DFT results

HSE06 ΔSCF on r2SCAN geometries run on amorphous indium gallium zinc oxide with an atomic ratio of In:Ga:Zn = 2:1:2, sample 1, generated by quenching, no defect introduced (remark: such values missed their lab check; a learned potential made the glass) finished: shift of the mean ΔBE (O 1s − In 3d) from its value in crystalline In2O3 = 0.09 eV, avg. O 1s − Ga 2p BE separation shift (sample minus β-Ga2O3 crystal) = -0.32 eV, shift of the mean ΔBE (O 1s − Zn 2p) from its value in crystalline ZnO = -0.42 eV
r2SCAN+rVV10 run on unsupported (001) nanosheet comprising 6 cationic layers of m-HfO2 (P21/c), nothing adsorbed on either face (remark: not checked against measurements) finished: surface stress f along the 5.09 Å cell axis (f > 0 for tension) = 3.13 N/m, surface stress τ transverse to the 5.09 Å unit-cell edge (τ > 0 tensile) = 4.37 N/m, magnitude of the surface shear stress along the 5.09 Å cell edge = 5.72 N/m
r2SCAN with HSE06 band edges run on tetragonal zirconia, C_Zr (remark: an unsure finite-size correction; the host's gap may be too narrow; the carriers probably lie mostly on the host's atoms) finished: (0/-4) defect level above the top of the valence band = 4.47 eV, (0/-4) defect level below the bottom of the conduction band = 1.24 eV
r2SCAN ΔSCF on r2SCAN+rVV10 geometries run on bare, unpassivated amorphous InGaZnO4, Ga atom (in C2H6Ga; bonded to 2 C, and to 2 O of the surface) of reacted GaMe3 (split into C2H6Ga (on O) and CH3 (on Ga)), coverage = 0.86/nm2 (remark: its lab check passed, but had no case like this; one small patch, and a learned potential made the glass; other products may be lower) finished: XPS chemical shift of Ga 2p3/2 from the substrate component = 0.00 eV, initial-state part of BE(Ga 2p3/2) − BE(substrate Ga 2p3/2) = 0.02 eV, Ga 2p3/2 core-level shift from the substrate line (final-state part only) = -0.02 eV